Calculated properties

NiHoSi₃ [Cmmm] by r2SCAN -> formation energy from the elements -0.71 eV/atom
Zn₂MgN₂ [P3̄m1] by HSE06 -> net magnetization 0.00 μ_B/atom
CuSCN [P63mc] by TASK -> calculated Eg^dir − Eg (TASK) 0.86 eV
marcasite-type RuAs2 [Pnnm] by r2SCAN -> clamped-ion dielectric permittivity ε(∞) 19.77, minimum optical vibrational frequency 134 cm-1, highest Γ-point phonon frequency including LO–TO splitting 311 cm-1, maximum refractive index n over all polarization directions 4.81, ⟨Z*⟩(Ru) -6.01 e